Simulation summary

* hexagonal WMoTe4 (space group P-6m2): rev-vdW-DF2 average electron effective mass 0.46 m_0
* rhombohedral Zn2SnHfO6 (space group R3): GGA-PBE average electron effective mass 0.28 m_0
* trigonal PbSiN2 (space group P3m1), +1% (0001) biaxial strain: r2SCAN+rVV10 (remark: doubtful) average electron effective mass 0.60 m_0
* sulvanite-type copper tantalum selenide, +1.6% uniaxial strain parallel to [111]: r²SCAN average electron effective mass 1.06 m_0
* tetragonal Mg2SnSiAs4 (space group I-4): GGA-PBEsol average electron effective mass 0.09 m_0
* lead monoxide, 2D slab, uniaxial ΔL/L_0 = +1.2% along the in-plane direction orthogonal to a shortest lattice vector: r²SCAN average electron effective mass 0.43 m_0
* tetragonal Sr2SnTiO6 (space group P4/mmm): r²SCAN (remark: doubtful) average electron effective mass 0.70 m_0
* rhombohedral CuAlAsCl (space group R3m), -1.2% (0001) biaxial strain: vdW-DF-cx average electron effective mass 0.21 m_0
* monoclinic GaAl3O6 (space group Cm): GGA-PBE average electron effective mass 0.33 m_0
* trigonal Sn3SSe5 (space group P3m1): PW91 average electron effective mass 0.29 m_0
* GaAl4As5 (space group R3m): GGA-PBEsol average electron effective mass 0.09 m_0
* anatase titania, -1.5% (100) biaxial strain: GFN1-xTB (tight binding) (remark: doubtful) average electron effective mass 1.05 m_0 [measured: unstrained TiO2 (anatase, I41/amd): electron mass 1 m_e (approximate)]
* orthorhombic SnWO5 (space group Pmc2_1), -2% uniaxial strain parallel to [001]: r²SCAN average electron effective mass 1.51 m_0
* zincblende zinc(II) selenide, +1.2% (001) biaxial strain: r²SCAN average electron effective mass 0.12 m_0 [measured: unstrained ZnSe (cubic, F-43m): electron mass 0.17 m_e]
* monoclinic MgSnO2 (space group Pm): rev-vdW-DF2 average electron effective mass 0.42 m_0
* monoclinic zirconium(IV) chloride (space group P2/c): r²SCAN (remark: doubtful) average electron effective mass 3.22 m_0
* orthorhombic Rb2Ca2Cl5Br (space group Cmmm): LDA (VWN) average electron effective mass 0.40 m_0
* trigonal CdZnSe2 (space group P3m1): PBEsol+D3 average electron effective mass 0.08 m_0
* trigonal PbZnSSe (space group P3m1), +0.75% uniaxial strain parallel to [1-100]: vdW-DF2 (remark: doubtful: the gap is so narrow that the bands may be inverted) average electron effective mass 0.13 m_0
* InB5N6 (space group Cm): rev-vdW-DF2 average electron effective mass 0.64 m_0
* hexagonal Mg2Ge3O8 (space group P6_3mc): GGA-PBE average electron effective mass 0.31 m_0
* B2NP (space group R3m): GGA-PBE average electron effective mass 0.41 m_0
* monoclinic MgZn4O5 (space group Cm), +1% (100) biaxial strain: AM05 average electron effective mass 0.19 m_0
* monoclinic MgCdW2O8 (space group P2), +3.6% uniaxial strain parallel to [001]: r²SCAN (remark: doubtful) average electron effective mass 3.01 m_0